First-principles data

We ran r2SCAN+rVV10 on W_3 on H-terminated α-cristobalite SiO₂(101) (Si-H density 4.9 nm⁻²) (unreacted with the surface) (remark: this method missed its lab check; rests on an intact structure that is metastable against reacting with the surface) and found that its ΔE(upright or heaped − flat-lying) is 0.16 eV.
When a 3-atom Nb cluster on a free monolayer of MoS2, with one top S in 16 missing (unreacted with the surface) is calculated with rev-vdW-DF2 (remark: the same calculation in r2SCAN+rVV10 missed its lab check; rests on an intact structure that is metastable against reacting with the surface; the flat form isn't level), the ΔE(upright or heaped − flat-lying) is 0.50 eV.
When the Ag cluster of 6 atoms on β-Si₃N₄(101̄0) carrying 4.5 NH₂/nm² and 4.5 NH/nm² (unreacted with the surface) is calculated with rev-vdW-DF2 (remark: the same calculation in r2SCAN+rVV10 missed its lab check; may include a change of the surface itself), the ΔE(upright or heaped − flat-lying) is -0.10 eV.
When Zn2 cluster adsorbed on clean InP(110) (unreacted with the surface) is calculated with HSE06+D3(BJ)//r2SCAN+rVV10 (remark: the same calculation in r2SCAN+rVV10 missed its lab check), the ΔE(upright or heaped − flat-lying) is 0.46 eV.